Calculated properties

crystal, space group, system, functional, remark, result
splitting of COOH* into co-products CO* and OH* on the (100) face of iridium, -, -, harmonic transition-state theory on RPBE//rev-vdW-DF2, -, "log10 of the forward rate constant in s⁻¹ at 200 °C 8.5; log10 of the forward rate constant in s⁻¹ at 300 °C 9.4; log10 of the forward rate constant in s⁻¹ at 400 °C 10.1; log10 of the site-normalized backward rate constant in s⁻¹ at unit coverages, 300 °C 2.0"
α-quartz SiO2, P3221, "Ga on Si's site next to interstitial K, charge 0, atom: K with 8 O at 2.38 to 3.09 Å, 1 Ga at 2.98 Å and 1 Si at 2.98 Å, part of the defect", r2SCAN ΔSCF, "such values missed their lab check, which had only other elements", K 2p binding energy minus that of interstitial potassium in charge state +1 -1.08 eV; initial-state contribution to the K 2p core-level shift relative to interstitial K in charge state +1 -1.06 eV; final-state component of the K 2p CLS (vs. K_i with q = +1) -0.02 eV
luzonite-type Ga3AlAs4, -, "beryllium replacing aluminum, an ordered alloy, with the pure elements as reservoirs", r2SCAN with HSE06 band edges, not checked against measurements, defect formation energy at mid-gap 0.64 eV; most stable charge state with the Fermi level at midgap -1 e
a-GaZnO (Ga:Zn = 1:5), -, "O atom (bonded to 4 Zn; to 5 Zn without the defect; 2.60 Å from the defect) at an O vacancy holding one H (charge +1; as H on metal; the missing O was bonded to 1 Ga and 2 Zn; nearest metals Zn at 1.7 Å, Zn at 1.9 Å, Ga at 2.4 Å, Zn at 2.8 Å and Zn at 2.8 Å)", HSE06 on r2SCAN geometries, such values missed their lab check; a learned potential made the glass, C_Q (e²qQ/h) of ¹⁷O -2.21 MHz
"thermal ALD of Cu on Cu(111) from [CuCl]3, then (CH3)2NNH2", -, "doses: 10 Pa for 2 s then 100 Pa for 10 s, with 5 s purges", a mean-field microkinetic model on r2SCAN+rVV10//rev-vdW-DF2 (worse than guessing on published processes), "this model missed its lab check; growth may be false or begin too cold, as the functionals may put it too far downhill", "lower bound of the atomic layer deposition temperature window, scanned over 50–400 °C 375 °C; ALD window upper limit (scan range 50–400 °C) 400 °C"
TiCpCl adsorbed on Si/Ti-terminated C54-TiSi2(131) (axes a < b < c), -, -, rev-vdW-DF2, -, q_ads (Bader) 0.12 e; work function shift on adsorption at 1 adsorbate per 1.11 nm² -0.35 eV; highest harmonic wavenumber of the adsorbate 3154 cm^-1
OH⁻-induced splitting of Zr(OH)3-OZr(OH)3 (ZrO2 model cluster) at its Zr–O bond under aqueous conditions, -, "4 further explicit waters, etchant at 1 mol/L, hydrolysis", ωB97M-V/SMD//B3LYP-D4, "this method missed its lab check; the metal has fewer neighbors than in many solids, so may react far more easily than its film; the metal may hold too few waters; ωB97M-V's barriers on metals are below measured ones; forms with a further bridge, which can be much lower, were left out", "in vacuo electronic energy contribution to the free energy of activation at 25 °C 45.3 kJ/mol; solvation part of ΔG_act (continuum model, T = 25 °C) 3.7 kJ/mol; ZPE part of the Gibbs barrier (25 °C) -2.1 kJ/mol; thermal enthalpy contribution to ΔG‡ at 25 °C -1.1 kJ/mol; entropy term (-TΔS) of the free energy barrier at 25 °C 0.0 kJ/mol"
"a 3-atom Ta cluster on hydroxylated monoclinic HfO2(-111), with 2.3 terminal OH and 2.3 bridging OH per nm²", -, "lowest form found, including any reaction with the surface", rev-vdW-DF2, "the same calculation in r2SCAN+rVV10 missed its lab check; may include a change of the surface itself; it reacts with the surface, and a lower structure may well be missing", per-atom dissociation energy of the supported cluster into isolated adatoms 1.97 eV
clean Mo(110), -, "band of the B-Cl stretch of Cl bonded to B and two Mo (mixed with the Mo-B stretch of B bonded to two Cl and three Mo; B-Cl stretch of Cl bonded to B and Mo; one mode per cell) at the reacting site after the step BCl3 → BCl2* + Cl*, 1.1 nm² cell", rev-vdW-DF2, not checked against measurements; the product may have lower forms, per-cell infrared absorption intensity for light polarized normal to the surface 0.7 km/mol
F-terminated Si(100)-(2×1) (one F per dimer atom), -, "one impact of a neutral 25 eV Kr atom, incident along the normal, on a line that passes 1.31 Å from Si 2.5 Å below the top and 0.63 Å from Si 3.9 Å below the top, slab at 0 K, depths below the host's highest atom, negative above it", r2SCAN molecular dynamics, "one trajectory, not a mean", projectile depth at 54.2 fs -0.28 Å; projectile depth at 63.8 fs 0.36 Å; projectile depth at 76.8 fs 1.13 Å; projectile depth at 105.2 fs 2.21 Å; projectile depth at 258.2 fs 3.92 Å; projectile depth at 468.2 fs 2.57 Å
dissociation step *CHCO → *CH + *CO on the (110) facet of RuAl terminated by both Al and Ru, -, -, rev-vdW-DF2, this method missed its lab check, activation barrier relative to the adsorbed reactant 0.40 eV
Si3H8* on Si-terminated CoSi2(111) at a preadsorbed EtCp coverage of 3.4 nm⁻², -, 1.49 nm² cell, rev-vdW-DF2, this method missed its lab check on clean surfaces; the layer has a lower arrangement that the search missed; the clean surface's cell may differ in width, ΔΔE_ads vs. clean surface (positive = weaker binding) 0.07 eV